First-principles data

According to r2SCAN+rVV10, the reaction GeH4(g) → GeH3* + H* (dissociative adsorption; GeH3 goes to the C atom and H to the Si atom) at the two atoms of one dimer (bare Si and bare C) on clean Si(001)-(2×1) (2.36 nm² surface cell) (remark: not checked against measurements) has an adsorption energy before reaction (negative if bound) of -0.44 eV, a reaction energy (from the separated reactants to the product) of -2.04 eV and a reaction energy (from the separated reactants to the product, at the best site found) of -2.51 eV.